Calculated properties

## surface reaction NH3* + F* ⟶ NH2* + HF* on the Mo(110) slab
optB88-vdW//rev-vdW-DF2 results
remark: the same calculation in rev-vdW-DF2 missed its lab check
activation barrier from the separately adsorbed reactants: 1.02 eV

## the reaction Ru(dmbd)(CO)3* + O* → Ru(CH3C(CH)C(CH2)CH3)(CO)3* + OH* on Ru(10-11), dmbd: 2,3-dimethylbutadiene
r²SCAN+rVV10//rev-vdW-DF2 results
remark: the same calculation in rev-vdW-DF2 missed its lab check
activation barrier from the separately adsorbed reactants: 1.69 eV